Simulation summary

* tetragonal Ba4Pt2Bi(110) in I-42d: r²SCAN+rVV10 electron work function 2.2 eV
* monoclinic PrCoSn2(100) in P2_1/m: r2SCAN electron work function 3.5 eV